Computed values

compound	symmetry	method	result
KNaHgSe2	P2/c	r²SCAN+rVV10	unsigned quadrupole coupling constant (QCC) of Na 2.15 MHz; highest NQR transition frequency for Na 1.08 MHz; main component V_zz of the EFG tensor at Se 35.7 ×10²¹ V/m²; EFG asymmetry (Se) 0.02
VOBr	Pmmn	r²SCAN+U+rVV10	unsigned quadrupole coupling constant (QCC) of O 1.15 MHz; highest NQR transition frequency for O 0.345 MHz; main component V_zz of the EFG tensor at Br -13.1 ×10²¹ V/m²; EFG asymmetry (Br) 0.18; unsigned quadrupole coupling constant (QCC) of Br 97.4 MHz; highest NQR transition frequency for Br 49.0 MHz
RbHgBrCl2	Cmcm	r²SCAN+rVV10	unsigned quadrupole coupling constant (QCC) of Br 145 MHz; highest NQR transition frequency for Br 72.4 MHz; main component V_zz of the EFG tensor at Cl 18.6 ×10²¹ V/m²; EFG asymmetry (Cl) 0.04; unsigned quadrupole coupling constant (QCC) of Cl 36.7 MHz; highest NQR transition frequency for Cl 18.3 MHz
CuNi3S8	R-3	r²SCAN	unsigned quadrupole coupling constant (QCC) of Ni 5.24 MHz; highest NQR transition frequency for Ni 2.74 MHz
intermetallic NbNiCuZn	P4mm	r²SCAN	unsigned quadrupole coupling constant (QCC) of Ni 1.61 MHz; highest NQR transition frequency for Ni 0.803 MHz; main component V_zz of the EFG tensor at Cu -0.58 ×10²¹ V/m²; EFG asymmetry (Cu) 0.00; unsigned quadrupole coupling constant (QCC) of Cu 3.07 MHz; highest NQR transition frequency for Cu 1.54 MHz
RuSbPo	P2_1/c	r²SCAN	unsigned quadrupole coupling constant (QCC) of Sb 393 MHz; highest NQR transition frequency for Sb 115 MHz; main component V_zz of the EFG tensor at Po -32.9 ×10²¹ V/m²; EFG asymmetry (Po) 0.95
Sc2OSe2	Ibam	r²SCAN	unsigned quadrupole coupling constant (QCC) of O 0.561 MHz; highest NQR transition frequency for O 0.157 MHz; main component V_zz of the EFG tensor at Se -3.26 ×10²¹ V/m²; EFG asymmetry (Se) 0.77
BaAgZnBi2	I-4m2	r²SCAN+rVV10	unsigned quadrupole coupling constant (QCC) of Bi 344 MHz; highest NQR transition frequency for Bi 55.7 MHz
La2ZnCrO6 (lanthanum zinc chromium oxide)	P-1	r²SCAN+U	unsigned quadrupole coupling constant (QCC) of Zn 3.78 MHz; highest NQR transition frequency for Zn 1.09 MHz; main component V_zz of the EFG tensor at Cr -8.52 ×10²¹ V/m²; EFG asymmetry (Cr) 0.06; unsigned quadrupole coupling constant (QCC) of Cr 30.9 MHz; highest NQR transition frequency for Cr 15.5 MHz
La2ScPd4Si3 (lanthanum scandium palladium silicide)	P-4m2	r²SCAN	unsigned quadrupole coupling constant (QCC) of Sc 24.2 MHz; highest NQR transition frequency for Sc 5.18 MHz
MgTi2S4 (magnesium titanium sulfide)	C2/m	r²SCAN	unsigned quadrupole coupling constant (QCC) of Ti 17.0 MHz; highest NQR transition frequency for Ti 3.64 MHz
Ga2ZrBr4Cl2	C2/m	r²SCAN+rVV10	unsigned quadrupole coupling constant (QCC) of Zr 20.7 MHz; highest NQR transition frequency for Zr 6.10 MHz; main component V_zz of the EFG tensor at Br -10.7 ×10²¹ V/m²; EFG asymmetry (Br) 0.34; unsigned quadrupole coupling constant (QCC) of Br 80.1 MHz; highest NQR transition frequency for Br 40.8 MHz
Ca4H6O	P4_2/nmc	r²SCAN	unsigned quadrupole coupling constant (QCC) of O 0.802 MHz; highest NQR transition frequency for O 0.241 MHz
Sc2ZrNi9	P63/mmc	r²SCAN	unsigned quadrupole coupling constant (QCC) of Zr 33.4 MHz; highest NQR transition frequency for Zr 10.0 MHz
VCo2Ir	P4/mmm	r²SCAN	unsigned quadrupole coupling constant (QCC) of Co 19.9 MHz; highest NQR transition frequency for Co 4.10 MHz
MgZr2Rh2	P4/mbm	r²SCAN	unsigned quadrupole coupling constant (QCC) of Zr 21.1 MHz; highest NQR transition frequency for Zr 5.75 MHz; main component V_zz of the EFG tensor at Rh 5.35 ×10²¹ V/m²; EFG asymmetry (Rh) 0.55
Mg3Ga	P63/mmc	r²SCAN	unsigned quadrupole coupling constant (QCC) of Ga 0.502 MHz; highest NQR transition frequency for Ga 0.251 MHz
CuInHfSe2S	Cmcm	r²SCAN	unsigned quadrupole coupling constant (QCC) of In 31.8 MHz; highest NQR transition frequency for In 5.18 MHz; main component V_zz of the EFG tensor at Hf -5.56 ×10²¹ V/m²; EFG asymmetry (Hf) 0.66; unsigned quadrupole coupling constant (QCC) of Hf 453 MHz; highest NQR transition frequency for Hf 92.6 MHz
LaMgNiFeO6	Pc	r²SCAN+U	unsigned quadrupole coupling constant (QCC) of Mg 3.50 MHz; highest NQR transition frequency for Mg 1.03 MHz; main component V_zz of the EFG tensor at Ni -0.89 ×10²¹ V/m²; EFG asymmetry (Ni) 0.23; unsigned quadrupole coupling constant (QCC) of Ni 3.50 MHz; highest NQR transition frequency for Ni 1.77 MHz
intermetallic SrMg2Ga2	I4/mmm	r²SCAN	unsigned quadrupole coupling constant (QCC) of Mg 1.65 MHz; highest NQR transition frequency for Mg 0.495 MHz; main component V_zz of the EFG tensor at Ga -0.98 ×10²¹ V/m²; EFG asymmetry (Ga) 0.00; unsigned quadrupole coupling constant (QCC) of Ga 4.07 MHz; highest NQR transition frequency for Ga 2.04 MHz
BaNi8As4 (barium nickel arsenide)	I4/m	r²SCAN	unsigned quadrupole coupling constant (QCC) of As 36.1 MHz; highest NQR transition frequency for As 20.3 MHz
BaLaAl2Ge2 (barium lanthanum aluminum germanide)	P-3m1	r²SCAN	unsigned quadrupole coupling constant (QCC) of La 24.6 MHz; highest NQR transition frequency for La 5.27 MHz; main component V_zz of the EFG tensor at Al -0.47 ×10²¹ V/m²; EFG asymmetry (Al) 0.00; unsigned quadrupole coupling constant (QCC) of Al 1.65 MHz; highest NQR transition frequency for Al 0.495 MHz
Ni9GaSb2 (nickel gallium antimonide)	P4/mmm	r²SCAN	unsigned quadrupole coupling constant (QCC) of Sb 23.0 MHz; highest NQR transition frequency for Sb 6.91 MHz
HfCoGe (hafnium cobalt germanide)	Pnma	r²SCAN	unsigned quadrupole coupling constant (QCC) of Co 38.8 MHz; highest NQR transition frequency for Co 7.47 MHz; main component V_zz of the EFG tensor at Ge -3.64 ×10²¹ V/m²; EFG asymmetry (Ge) 0.82; unsigned quadrupole coupling constant (QCC) of Ge 17.2 MHz; highest NQR transition frequency for Ge 2.71 MHz